Task: estimate the SevenNet-0+D3(BJ) (machine-learned potential) result for Ga substituting for Al in Sc2LaAlO6 in R3 (1 in 4).
Answer: ΔE_sub 2.76 eV